{"formula": "MgNi2Ga", "sg": "Fm-3m", "case": "compare: mixture", "xc": "RPBE", "GGA-RPBE energy gap [eV]": 0.00}